r2SCAN run on a-InGaZnO4 obtained at a quenching rate of 270 K ps⁻¹, O atom (bonded to 1 In and 3 Ga; to 1 In and 2 Ga without the defect; 2.51 Å from the defect) at interstitial H (charge -1; as H on metal; nearest metals Ga at 1.7 Å, Zn at 1.8 Å, Zn at 2.6 Å, In at 3.0 Å and Ga at 3.1 Å) (remark: not checked against measurements; a learned potential made the glass; usually not the lowest form at this charge; without the cell's charged background, about 0.2 eV higher per unit of positive charge; with the core hole its sign may differ) finished: initial-state chemical shift of the O 1s binding energy from its mean in the defect-free film = 0.01 eV, defect-induced initial-state shift in the O 1s binding energy of the same atom = -0.08 eV